Calculated properties

With r²SCAN, we obtain for the neutral O_i defect in monoclinic PdTi8Si2Sb4 (C2, #5) (30-atom simulation cell, with respect to the elemental phases) a ΔEf of -2.79 eV.